Ag2 Al3, (001)-oriented film, film thickness ~10 Å, plane indexed on the ordered lattice, Sn replacing the outermost Al atoms
functional: PBE
work function: 4.11 eV

orthorhombic As2 Pd1 Pt1 Sr1 in #67
functional: SCAN
density of states within about 0.4 eV of the Fermi level: 0.471 states/eV per atom

SnSi5 in Imm2
functional: PBEsol
lowest optical phonon at the zone centre (negative if imaginary): 83.97 cm⁻¹

WC-type MoN(112̄0) slab, slab thickness = 5.7 Å
functional: PBEsol
density of states within about 0.2 eV of the Fermi level: 0.480 states/eV per atom

monoclinic Mg4 S1 Se1 Te2 in #6
functional: rSCAN
formation energy: -1.28 eV per atom

triclinic Hf2 N8 Si3 Zr1 in #1
functional: PET-OMAD-S (machine-learned potential)
shear modulus (Hill average): 71.08 GPa
Young's modulus (Hill average): 184.1 GPa
highest zone-centre vibration of the computed cell: 899.0 cm⁻¹
energy of mixing from Zr3Si3N8 and Hf3Si3N8 in the R3 structure: 0.565 meV/atom
Poisson's ratio (Hill average): 0.295
longitudinal speed of sound in a polycrystal: 6.093 km/s

HfSnS2Se2 in Pm
functional: PET-OMAD-S+D3(BJ) (machine-learned potential)
volume: 22.2 Å³ per atom

trigonal Nb1 S3 Se1 W1 in #156, neutral selenium-on-sulfur antisite (Se_S) (site 1 of 3), cell size N_atoms = 24
functional: PBE+D3(BJ)
mean outward shift of the defect site's first shell of neighbours: 0.025 Å
largest shift of a host atom: 0.025 Å

tetragonal Hf1 O4 Zr1 in #115, neutral vacant hafnium site (Va_Hf), cell size N_atoms = 24
functional: PBE
mean outward shift of the defect site's first shell of neighbours: 0.110 Å
largest shift of a host atom: 0.205 Å

tetragonal C2 Ge1 Si1 in #123
functional: GFN1-xTB (tight binding)
volume: 9.9 Å³ per atom

Ta3Ge4Si2 in C222, (001) surface, 13.4 Å film
functional: PBE
calculated band gap: 0.00 eV

fcc Rh(111) slab, slab thickness = 4.4 Å
functional: PBEsol
mean distance to the nearest neighbour: 2.611 Å
distance between the film's outermost nuclei: 2.105 Å
shortest distance between two atoms: 2.611 Å